First-principles data

crystal; space group; theory; average volume per atom [Å^3/atom]
CuGa₂NaO₄; P6̄m2; HSE06; 11.6